crystal  system  functional  remark  result
biaxially strained Cl-covered Si(001)-(2×1), ε = −1.5%  reaction GeH4(g) + Cl* → H* + GeH3Cl(g) (exchange with a surface group; the two bonds swap partners) at a surface Si atom, surface supercell of 2.29 nm²  r²SCAN+rVV10  -  zero-point correction to E_a from the adsorbed state -0.01 eV; zero-point energy correction to the transition-state energy relative to the separated reactants 0.02 eV; zero-point vibrational energy (ZPVE) correction to the adsorption energy of the reactant before it reacts 0.03 eV; ZPE correction to the reaction energy, separated reactants → separated products 0.03 eV
Cl-covered Si(001)-2×1, strained by +3.0% in its plane  reaction C (second layer) + Si (top layer) → C (top layer) + Si (second layer) (direct exchange between the top two layers; the two bonded atoms swap places directly, with no adatom or vacancy to help), 2.51 nm² cell  r²SCAN+rVV10  -  zero-point energy correction to the activation energy -0.02 eV; ΔZPE of reaction 0.00 eV
otherwise clean 2×1-reconstructed Ge(001) under an in-plane strain of −1.5%  reaction H* + H* → H2(g) (recombinative desorption) at the two atoms of one dimer (Ge-H and Ge-H), surface supercell of 2.48 nm²  r²SCAN+rVV10  other bonds change too; the surface rearranged as it relaxed  zero-point energy correction to the activation energy -0.11 eV; zero-point vibrational energy (ZPVE) correction to the reaction energy for forming the separated products -0.13 eV
amorphous SiO2 with 4.1 OH/nm²  reaction O-H* + O-Zr(NMe2)3* → (O)2Zr(NMe2)2* + HNMe2 (later ligand exchange; following O-H* + Zr(NMe2)4 → O-Zr(NMe2)3* + HNMe2; the grafted Zr is bonded to one O of the surface), surface supercell of 1.45 nm²  r²SCAN+rVV10  one patch of a glass that a learned potential made  zero-point energy correction to the activation energy -0.08 eV
β-Si3N4(0001) with 6.0 surface NH2 and 6.0 surface NH species per square nanometre  reaction N-H* + N-SiH2I* → (N)2SiH2* + HI (later ligand exchange; following N-H* + SiH2I2 → N-SiH2I* + HI; the grafted Si is bonded to one NH of the surface), surface supercell of 1.50 nm²  r²SCAN+rVV10  -  zero-point energy correction to the activation energy 0.03 eV; zero-point vibrational energy (ZPVE) correction to the reaction energy for forming the separated products -0.14 eV
otherwise clean GaAs(001) with the β2(2×4) reconstruction  reaction PH2* → PH* + H* (decomposition of an adsorbed fragment; the group's H moves to a surface As atom that is three or more bonds from its site, and its P atom bonds to a surface Ga atom that is two bonds from its site) at a threefold atom at the trench's edge and the dimer atom that it bears (Ga-PH2 and As-H), surface supercell of 2.55 nm²  r²SCAN+rVV10  -  zero-point energy correction to the activation energy -0.08 eV; ΔZPE of reaction 0.00 eV
fluorinated α-Al2O3(0001), with 15.3 bridging F per nm²  etch step *AlF3 + HF(g) → *AlF3-F + H (on 1 O) (HF splitting its H-F bond), in-plane cell area of 1.37 nm²  r²SCAN+rVV10  -  ZPE(TS) − ZPE(adsorbed reactant) -0.04 eV; ZPE correction to the transition-state energy relative to the separated reactants 0.00 eV; zero-point vibrational energy (ZPVE) correction to the pre-reaction adsorption energy 0.04 eV
otherwise H-covered Si(110)  reaction PH3(g) → PH2* + H* (dissociative adsorption; PH2 goes to the Si atom and H to the Ge atom) at two bonded surface atoms (bare Si and bare Ge), 1.25 nm² cell  r²SCAN+rVV10  -  zero-point correction to E_a from the adsorbed state -0.11 eV; zero-point energy correction to the transition-state energy relative to the separated reactants -0.01 eV; zero-point vibrational energy (ZPVE) correction to the adsorption energy of the reactant before it reacts 0.11 eV; zero-point energy correction to the reaction energy from the separated reactants to the product 0.06 eV
Rh(111) surface, no adsorbates or surface termination groups  reaction HfCl4 → HfCl3* + Cl* (dissociative adsorption), surface supercell of 0.99 nm²  r²SCAN+rVV10  r2SCAN+rVV10's magnetism here may be an artefact  zero-point correction to E_a from the adsorbed state -0.01 eV; zero-point energy correction to the transition-state energy relative to the separated reactants 0.01 eV; zero-point vibrational energy (ZPVE) correction to the adsorption energy of the reactant before it reacts 0.02 eV; zero-point energy correction to the reaction energy from the separated reactants to the product 0.01 eV
clean Si(001)-2×1, with one Sb atom just under the site  reaction SiH2Cl2(g) → SiHCl2* + H* (dissociative adsorption) at the two atoms of one dimer (bare Si and bare Si), 2.36 nm² cell  r²SCAN+rVV10  -  zero-point correction to E_a from the adsorbed state -0.01 eV; zero-point energy correction to the transition-state energy relative to the separated reactants -0.01 eV; zero-point vibrational energy (ZPVE) correction to the adsorption energy of the reactant before it reacts 0.00 eV; zero-point energy correction to the reaction energy from the separated reactants to the product 0.02 eV
clean (10-10) surface of AlN  etch step *NH2 + *NH → *N + NH3(g) (NH3 forming from NH2 and a neighbouring NH; once the site has reacted with 3 HCl), cell area 0.93 nm²  r²SCAN+rVV10  the initial surface may have a lower form  ZPE correction to the activation energy -0.17 eV; zero-point energy correction to the reaction energy, products separated -0.15 eV